First-principles data

Cu-decorated Σ3(110) twist GB in bcc-Mo, with 1.19 solute atoms per square nanometre by DFT (PBEsol) (remark: the same calculation in r2SCAN missed its lab check) -> segregation energy from its most stable site in bulk Mo (negative if bound) (most stable site) -0.25 eV